Computed values

The (100) facet of Zr-Pd-Zn compound Zr8Pd3Zn in P4/mmm (top layer half a layer of Zr4Pd2, then Zr4PdZn) was studied in r2SCAN, where its work function equals 3.65 eV.